DFT results

VFePt3Ni3 (P-4m2) was studied in PET-OMat-S (machine-learned potential), where its G_Hill equals 87.07 GPa, its polycrystalline Young's modulus (Hill) equals 228.7 GPa, its elastic stiffness coefficient c11 equals 282.5 GPa, its elastic stiffness coefficient c12 equals 166.8 GPa, its elastic stiffness coefficient c13 equals 165.0 GPa and its elastic stiffness coefficient c33 equals 281.4 GPa. Li3Ti2Ir3B (R3m, rhombohedral) was studied in PET-OMat-S (machine-learned potential), where its G_Hill equals 56.63 GPa, its polycrystalline Young's modulus (Hill) equals 149.8 GPa, its elastic stiffness coefficient c11 equals 289.5 GPa, its elastic stiffness coefficient c12 equals 102.0 GPa, its elastic stiffness coefficient c13 equals 78.33 GPa and its elastic stiffness coefficient c33 equals 199.1 GPa. Within PBEsol, ordered Cd0.5Hg0.5S (P3m1, trigonal) (on the lattice of CdHgSe2) is found to have a G_Hill of 18.16 GPa, a polycrystalline Young's modulus (Hill) of 45.56 GPa, an elastic stiffness coefficient c11 of 58.25 GPa, an elastic stiffness coefficient c12 of 21.41 GPa, an elastic stiffness coefficient c13 of 13.88 GPa and an elastic stiffness coefficient c33 of 63.13 GPa. Within PET-OMat-S (machine-learned potential), Li2IrOsO6 (R-3, rhombohedral) is found to have a G_Hill of 83.38 GPa, a polycrystalline Young's modulus (Hill) of 213.8 GPa, an elastic stiffness coefficient c11 of 276.6 GPa, an elastic stiffness coefficient c12 of 88.97 GPa, an elastic stiffness coefficient c13 of 125.5 GPa and an elastic stiffness coefficient c33 of 240.4 GPa.